Computed values

With r2SCAN+rVV10, we obtain for a calcium atom occupying a cadmium lattice site (Ca_{Cd}) in wurtzite cadmium(II) sulfide a Bader charge of the Ca atom (defect charge 0) of 1.51 e.